Computed values

DD-PBE0 predicts that fluorine incorporated in place of oxygen in an amorphous Ga-Zn-O network (Ga-to-Zn ratio of 1 to 5) (Fermi level at the CB minimum, reservoirs ½F2 and ½O2) (remark: a learned potential made the glass; not checked against measurements; some of its traps are shallow in r2SCAN, and may ionise in a larger cell) has a site-to-site variation (standard deviation) of ΔHf for the defect with charge -1 of 0.40 eV.